DFT results

V3Ta2TiN6 (P3m1)
functional: PET-OMat-S (machine-learned potential)
shear modulus (Hill average): 224.4 GPa
Young's modulus (Hill average): 545.6 GPa
elastic constant C11: 618.4 GPa
elastic constant C12: 151.6 GPa
elastic constant C13: 145.8 GPa
elastic constant C33: 769.7 GPa